DFT results

Calculations on I41/amd TiO2 (anatase) as a freestanding (101) slab 6 cation layers thick (2 Dy_Ti and 1 V_O in a bare 2×1 cell of 39 Å², dopants in the first subsurface cation layer) with r2SCAN+rVV10 (remark: not checked against measurements) yield an effective coordination number averaged over Dy sites of 5.55, an average Dy bond length of 2.252 Å, an average net Bader charge per Dy atom of 2.15 e, a min. Dy–Dy pair distance of 3.48 Å, a minimum Dy–oxygen vacancy separation of 0.75 Å and a mean Δ(bond vector) far from dopants of 0.04 Å.